compound, symmetry, system, functional, surface energy [J/m2]
Be₄Cu₃Pt, "I4/mmm, no. 139", (116) surface, r2SCAN meta-GGA, 1.89